Calculated properties

monoclinic (P21/c) Hf0.5Zr0.5O2 with Sr on 6.25% of the cation sites and compensating vacancies on 3.12% of the O sites, clamped to the polar phase's (001) plane at -2% biaxial strain, in its own lowest orientation, one quasi-random Hf15Zr15Sr2O62 cell by r²SCAN+rVV10 -> monoclinic angle β 97.4 degrees, unit-cell volume per cation site 33.98 Å^3, half the trace of the in-plane stress tensor (tensile positive) -8.5 GPa
monoclinic (P21/c) ZrO2 with Mg on 3.12% of the cation sites and compensating vacancies on 1.56% of the O sites, clamped to the polar phase's (001) plane at +1% biaxial strain, in its own lowest orientation, one quasi-random Zr31MgO63 cell by r²SCAN+rVV10 -> monoclinic angle β 99.0 degrees, unit-cell volume per cation site 35.17 Å^3, half the trace of the in-plane stress tensor (tensile positive) 3.1 GPa
P21/c HfO2 co-doped with 12.5% Y on the cation sublattice and 6.25% F on the anion sublattice, stress-free, one quasi-random Hf28Y4O60F4 cell by r²SCAN+rVV10 -> monoclinic angle β 99.3 degrees, unit-cell volume per cation site 35.16 Å^3
monoclinic (P21/c) ZrO2 with Pb on 9.38% of the cation sites and compensating vacancies on 4.69% of the O sites, stress-free, one quasi-random Zr29Pb3O61 cell by r²SCAN+rVV10 -> monoclinic angle β 97.8 degrees, unit-cell volume per cation site 35.18 Å^3
P21/c monoclinic phase of HfO2 with Nd dopants at 18.8% of cation sites and charge-neutralizing O vacancies at 4.69% of sites, stress-free, one quasi-random Hf26Nd6O61 cell by r²SCAN+rVV10 -> monoclinic angle β 97.4 degrees, unit-cell volume per cation site 35.85 Å^3
monoclinic (P21/c) Hf0.5Zr0.5O2 with Yb on 12.5% of the cation sites and compensating vacancies on 3.12% of the O sites, stress-free, one quasi-random Hf14Zr14Yb4O62 cell by r²SCAN+rVV10 -> monoclinic angle β 99.3 degrees, unit-cell volume per cation site 35.29 Å^3
monoclinic (P21/c) Hf0.5Zr0.5O2 with In on 18.8% of the cation sites and compensating vacancies on 4.69% of the O sites, stress-free, one quasi-random Hf13Zr13In6O61 cell by r²SCAN+rVV10 -> monoclinic angle β 99.0 degrees, unit-cell volume per cation site 35.05 Å^3
baddeleyite-type (P21/c) ZrO2 with 12.5% Ta substitution and 3.12% charge-compensating vacancies, both as a share of cation sites, stress-free, one quasi-random Zr27Ta4O64 cell by r²SCAN+rVV10 -> monoclinic angle β 99.1 degrees, unit-cell volume per cation site 34.56 Å^3
monoclinic (P21/c) HfO2 with In on 12.5% of the cation sites and compensating vacancies on 3.12% of the O sites, stress-free, one quasi-random Hf28In4O62 cell by r²SCAN+rVV10 -> monoclinic angle β 99.1 degrees, unit-cell volume per cation site 34.61 Å^3
Hf0.25Zr0.75O2 with the monoclinic P21/c structure and 3.12% cationic substitution by Ce, stress-free, one quasi-random Zr24Hf7CeO64 cell by r²SCAN+rVV10 -> monoclinic angle β 99.1 degrees, unit-cell volume per cation site 35.08 Å^3
monoclinic (P21/c) ZrO2 with In on 6.25% of the cation sites and compensating vacancies on 1.56% of the O sites, stress-free, one quasi-random Zr30In2O63 cell by r²SCAN+rVV10 -> monoclinic angle β 99.1 degrees, unit-cell volume per cation site 35.18 Å^3
monoclinic (P21/c) Hf0.5Zr0.5O2 with Gd on 6.25% of the cation sites, Ce on 3.12% of the cation sites and compensating vacancies on 1.56% of the O sites, stress-free, one quasi-random Zr15Hf14Gd2CeO63 cell by r²SCAN+rVV10 -> monoclinic angle β 99.2 degrees, unit-cell volume per cation site 35.47 Å^3
ZrO2 with the monoclinic P21/c structure and dual cation substitution by Y (6.25%) and Nb (6.25%), clamped to the polar phase's (001) plane at 0% biaxial strain, in its own lowest orientation, one quasi-random Zr28Y2Nb2O64 cell by r²SCAN+rVV10 -> monoclinic angle β 98.5 degrees, unit-cell volume per cation site 34.88 Å^3, half the trace of the in-plane stress tensor (tensile positive) -0.7 GPa
Hf0.5Zr0.5O2 with the monoclinic P21/c structure and dual cation substitution by Y (12.5%) and W (6.25%), stress-free, one quasi-random Hf13Zr13Y4W2O64 cell by r²SCAN+rVV10 -> monoclinic angle β 99.0 degrees, unit-cell volume per cation site 35.02 Å^3
P21/c monoclinic phase of ZrO2 with Y dopants at 18.8% of cation sites and charge-neutralizing O vacancies at 4.69% of sites, stress-free, one quasi-random Zr26Y6O61 cell by r²SCAN+rVV10 -> monoclinic angle β 98.5 degrees, unit-cell volume per cation site 35.98 Å^3
P21/c monoclinic phase of HfO2 with Tb dopants at 12.5% of cation sites and charge-neutralizing O vacancies at 3.12% of sites, stress-free, one quasi-random Hf28Tb4O62 cell by r²SCAN+rVV10 -> monoclinic angle β 98.9 degrees, unit-cell volume per cation site 35.06 Å^3
P21/c Hf0.5Zr0.5O2 co-doped with 12.5% Al on the cation sublattice and 6.25% F on the anion sublattice, stress-free, one quasi-random Hf14Zr14Al4O60F4 cell by r²SCAN+rVV10 -> monoclinic angle β 97.8 degrees, unit-cell volume per cation site 34.24 Å^3
monoclinic (P21/c) ZrO2 with Ti on 12.5% of the cation sites, stress-free, one quasi-random Zr28Ti4O64 cell by r²SCAN+rVV10 -> monoclinic angle β 99.2 degrees, unit-cell volume per cation site 34.33 Å^3
ZrO2 (monoclinic, P21/c), clamped to the polar phase's (011) plane at +3% biaxial strain, in its own lowest orientation by r²SCAN+rVV10 -> monoclinic angle β 95.1 degrees, unit-cell volume per cation site 33.86 Å^3, half the trace of the in-plane stress tensor (tensile positive) 0.1 GPa
HfO2 with the monoclinic P21/c structure and dual cation substitution by La (6.25%) and Mo (3.12%), stress-free, one quasi-random Hf29La2MoO64 cell by r²SCAN+rVV10 -> monoclinic angle β 98.9 degrees, unit-cell volume per cation site 34.93 Å^3
monoclinic (P21/c) HfO2 with N on 6.25% of the anion sites and compensating vacancies on 3.12% of the O sites, stress-free, Hf32O58N4 cell by r²SCAN+rVV10 -> monoclinic angle β 99.5 degrees, unit-cell volume per cation site 34.47 Å^3
monoclinic (P21/c) HfO2, clamped to the polar phase's (101) plane at 0% biaxial strain, in its own lowest orientation by r²SCAN+rVV10 (remark: the monoclinic phase is strongly distorted) -> monoclinic angle β 94.0 degrees, unit-cell volume per cation site 35.40 Å^3, half the trace of the in-plane stress tensor (tensile positive) 2.6 GPa
ZrO2 with the monoclinic P21/c structure and 18.8% cationic substitution by Sn, stress-free, one quasi-random Zr26Sn6O64 cell by r²SCAN+rVV10 -> monoclinic angle β 98.2 degrees, unit-cell volume per cation site 35.24 Å^3
P21/c Hf0.5Zr0.5O2 co-doped with 6.25% Y on the cation sublattice and 3.12% F on the anion sublattice, stress-free, one quasi-random Hf15Zr15Y2O62F2 cell by r²SCAN+rVV10 -> monoclinic angle β 99.2 degrees, unit-cell volume per cation site 35.07 Å^3